First-principles data

Ga4AlP5 [I-4m2], at 6 GPa
functional: DD-r2SCANH
theoretical energy band gap: 2.23 eV

KCN [Cc], at 1.5 GPa
functional: PBEsol+D3(BJ)-ATM
theoretical energy band gap: 4.66 eV

CdCN2 [R-3m], +1.2% shear strain between [11-20] and [0001]
functional: GGA-PBEsol
theoretical energy band gap: 2.23 eV

Mg3ZnAl2P2N8 [P1]
functional: HSE
theoretical energy band gap: 4.60 eV

Ti2CoAl5 [C2/m]
functional: HISS
theoretical energy band gap: 0.00 eV

BaCu2As2 [P4/nmm]
functional: GGA-PBEsol
theoretical energy band gap: 0.00 eV

C9H7N5 [P-1], at 3 GPa
functional: r2SCAN+D3(BJ)
remark: doubtful: the cell isn't fully relaxed
theoretical energy band gap: 3.68 eV

tetragonal barium titanate [P4mm], -1.2% [110] uniaxial strain
functional: GGA-PBEsol
theoretical energy band gap: 1.83 eV
experimental value: unstrained BaTiO3 (P4mm): band gap = 3.05 eV (ceramic, 298 K)

NbAg3Zn2 [P4/mmm]
functional: GGA-PBEsol
theoretical energy band gap: 0.00 eV

Li2HgSnS2Te2 [Fmm2]
functional: GGA-PBEsol
remark: doubtful: it relaxed to a cell whose proportions differ from the given one's by over 8%
theoretical energy band gap: 0.23 eV

MgGa2SiAs4 [Fmm2]
functional: GW (G0W0@r2SCAN)
theoretical energy band gap: 1.72 eV

Ba2RuPbS6 [P4/mmm], pressurized to 2 GPa
functional: HSE
theoretical energy band gap: 0.00 eV

FeAu2In [Pmmm], uniaxial strain ∥ [100]: +3%, transverse dimensions constant
functional: BEEF-vdW
theoretical energy band gap: 0.00 eV

NbNiSi [Pnma]
functional: BEEF-vdW
theoretical energy band gap: 0.00 eV

BaAg2SiSe2Te2 [Fmm2], +3% [001] uniaxial strain
functional: r²SCAN
theoretical energy band gap: 0.91 eV

C6H5FN2 [P-1], pressurized to 6 GPa
functional: r2SCANh
theoretical energy band gap: 4.06 eV